First-principles data

Q: What does DFT-HSE06 give for a nearest-neighbor P(N)–As(N) pair in GaN (spin-1/2 center with charge +1 and roughly C1 symmetry)?
A: The total arsenic spin population is 0.30 electrons, the total gallium spin population is 0.20 electrons, the total nitrogen spin population is 0.25 electrons and the total phosphorus spin population is 0.25 electrons.

Q: What does r2SCAN on HSE06 geometries give for a nearest-neighbor Sn(Ga)–N(As) pair in AsGa (charge state 0, total spin 1/2, approximate point group C3v) (remark: a mean over unlike nuclei or directions)?
A: The total arsenic spin population is 0.41 electrons, the total gallium spin population is 0.20 electrons, the total nitrogen spin population is 0.20 electrons and the total tin spin population is 0.19 electrons.